r2SCAN+rVV10 gives AgInAl4Te8 in C2 an electron mass (at 2° from the normal to the bc plane) of 0.21 m_e, an electron mass (at 2° from c) of 0.26 m_e and an electron mass (along b) of 0.33 m_e. r2SCAN+U gives CoAl4B2O10 in No. 14 an electron mass (at 3° from a) of 12 m_e and an electron mass (along b) of 42 m_e. r2SCAN+U predicts that Zn2NiWO6 in No. 14 has an electron mass (at 2° from a) of 1.5 m_e, an electron mass (along b) of 2.2 m_e and an electron mass (at 2° from the normal to the ab plane) of 2.4 m_e. r²SCAN predicts that Cu2ZrS3 in No. 12 has an electron mass (along b) of 0.44 m_e, an electron mass (at 7° from [101]) of 1.0 m_e and an electron mass (at 21° from c) of 2.7 m_e. r2SCAN+rVV10 gives Tl3InAt4 in I4/mmm an electron mass (in the ab plane) of 0.25 m_e and an electron mass (along c) of 0.26 m_e. r2SCAN+rVV10 gives C4H4O6Pb in No. 19 an electron mass (along a) of 1.4 m_e, an electron mass (along b) of 1.7 m_e and an electron mass (along c) of 4.8 m_e. r2SCAN+rVV10 predicts that Ca4MgSe5 in No. 166 has an electron mass (in the ab plane) of 0.42 m_e and an electron mass (along c) of 0.54 m_e. r²SCAN predicts that Sm3CuSnS7 in P63 has an electron mass (in the ab plane) of 2.1 m_e and an electron mass (along c) of 0.45 m_e. r²SCAN gives LaCuSnS3 in No. 63 an electron mass (along a) of 0.50 m_e, an electron mass (along c) of 2.0 m_e and an electron mass (along b) of 2.9 m_e. r²SCAN gives GdTiO3Cl in No. 12 an electron mass (along b) of 2.4 m_e and an electron mass (along a) of 27 m_e. r²SCAN predicts that SrGeOsO6 in No. 5 has an electron mass (at 14° from c) of 22 m_e and an electron mass (along b) of 31 m_e. r2SCAN+rVV10 predicts that Na5NbS4Cl2 in Amm2 has an electron mass (along b) of 1.1 m_e, an electron mass (along c) of 1.2 m_e and an electron mass (along a) of 7.4 m_e. r²SCAN predicts that γ-tellurium dioxide has an electron mass (along a) of 0.53 m_e, an electron mass (along b) of 0.78 m_e and an electron mass (along c) of 0.97 m_e. r2SCAN+U gives NaCeO2 in No. 141 an electron mass (in the ab plane) of 0.54 m_e and an electron mass (along c) of 0.38 m_e. r²SCAN predicts that K4Hf5O12 in No. 164 has an electron mass (in the ab plane) of 1.1 m_e and an electron mass (along c) of 1.7 m_e. r2SCAN+rVV10 gives C15H18O2S in No. 4 an electron mass (along b) of 0.92 m_e and an electron mass (along a) of 3.9 m_e. r2SCAN+U+rVV10 predicts that RbPbTiCl6 in No. 1 has an electron mass (at 17° from c) of 6.5 m_e, an electron mass (at 18° from the normal to the ac plane) of 12 m_e and an electron mass (at 16° from the normal to the bc plane) of 20 m_e. r2SCAN+rVV10 predicts that ErMo(CN)8·4H2O in No. 129 has an electron mass (along c) of 9.9 m_e. r²SCAN gives ordered Hf0.5Ti0.5O2 in No. 13 an electron mass (at 34° from a) of 1.9 m_e, an electron mass (at 34° from the normal to the ab plane) of 4.1 m_e and an electron mass (along b) of 6.0 m_e. r²SCAN gives CsPO2Cl2 in Pnma an electron mass (along a) of 0.77 m_e, an electron mass (along c) of 0.92 m_e and an electron mass (along b) of 1.4 m_e. r2SCAN+rVV10 predicts that Ca3Ce2ThAs6 in No. 12 has an electron mass (at 9° from the normal to the ab plane) of 46 m_e. r2SCAN+rVV10 gives C10H12CoN6O6 in No. 15 an electron mass (at 11° from the normal to the bc plane) of 9.3 m_e, an electron mass (along b) of 13 m_e and an electron mass (at 11° from c) of 33 m_e. r2SCAN+rVV10 gives C11H14N2O7S in No. 4 an electron mass (along b) of 12 m_e and an electron mass (along a) of 27 m_e. r2SCAN+rVV10 gives NH4Sm(C2O4)(SO4)·H2O in No. 14 an electron mass (along b) of 1.9 m_e, an electron mass (at 6° from a) of 8.5 m_e and an electron mass (at 6° from the normal to the ab plane) of 12 m_e.